Simulation summary

a-InZnO (In:Zn = 2:1), O atom (bonded to 3 In; 2.87 Å from the defect) at an O vacancy (charge +2; the missing O was bonded to 4 In and 1 Zn; nearest metals In at 2.3 Å, In at 2.3 Å, Zn at 2.4 Å, In at 2.4 Å and In at 2.5 Å)
functional: HSE06 on r2SCAN geometries
remark: such values missed their lab check; a learned potential made the glass; the sign means little, as η is near 1
quadrupole coupling C_Q of ¹⁷O: 6.31 MHz